DFT (PBEsol) run on amorphous SiO2 with 4.1 OH per nm², band of the torsion of OH bonded to Si (one mode per cell) at the reacting site before the step O-H* + O-SiMe2(NMe2)* → (O)2SiMe2* + HNMe2 (earlier: SiMe2(NMe2)2 binds at O-H and loses NMe2 as HNMe2), 1.5 nm² cell (remark: not checked against measurements; one small patch, and a learned potential made the glass; rough, from few k-points) finished: in-plane IR intensity per cell (x + y) = 43 km/mol
DFT (PBEsol) run on bare Si(001)-2×1, band of the antisymmetric Si-Cl stretch of Cl bonded to Si (one mode per cell) at the reacting site after the step SiH2Cl2(g) → SiHCl2* + H* (at the two atoms of one dimer (bare Si and bare Ge)), 2.4 nm² cell (remark: not checked against measurements; the product may have lower forms) finished: out-of-plane IR intensity per cell = 1.0 km/mol